{"formula": "Cu3Ba4", "sg": "C2/m", "xc": "PBEsol", "N(E) within ~0.4 eV of EF [states/eV per atom]": 0.860, "G_Hill [GPa]": 8.70, "E_Hill [GPa]": 22.43, "VRH Poisson's ratio": 0.290, "polycrystalline P-wave velocity [km s⁻¹]": 2.433, "isotropic aggregate VS [km s⁻¹]": 1.324}
{"formula": "Nb2Zr3Hf3N8", "sg": "C2/m", "case": "neutral V_Nb defect, 48 atoms per supercell", "xc": "r²SCAN+SOC", "N(E) within ~0.4 eV of EF [states/eV per atom]": 0.273}
{"formula": "HfZrAs2S2", "sg": "C2", "xc": "HSE06", "N(E) within ~0.4 eV of EF [states/eV per atom]": 0.126}
{"formula": "In4Au3SnBi", "sg": "P3m1", "xc": "r²SCAN-L", "N(E) within ~0.4 eV of EF [states/eV per atom]": 0.368}
{"formula": "PtU2C2", "sg": "I4/mmm", "case": "La_U defect, on 1 of 10 sublattice sites", "xc": "PBEsol", "N(E) within ~0.4 eV of EF [states/eV per atom]": 1.713, "spin polarisation near the Fermi level [%]": 49.26, "total magnetization of the cell [μ_B]": 9.33, "largest local magnetic moment (spin contribution) [μ_B]": 0.876}
{"formula": "As8Se3", "sg": "R-3m", "case": "Cl_Se defect (6-fold site), on 1 of 12 sublattice sites", "xc": "rVV10", "N(E) within ~0.4 eV of EF [states/eV per atom]": 0.226}
{"formula": "Pd2TiMg", "sg": "Cmmm", "xc": "r²SCAN-L", "N(E) within ~0.4 eV of EF [states/eV per atom]": 0.838}
{"formula": "stannite MnCu2GeSe4", "case": "neutral O_i defect, 32 atoms per supercell", "xc": "r2SCAN", "N(E) within ~0.4 eV of EF [states/eV per atom]": 0.073, "spin polarisation near the Fermi level [%]": 28.51, "total magnetization of the cell [μ_B]": 20, "largest local magnetic moment (spin contribution) [μ_B]": 4.406}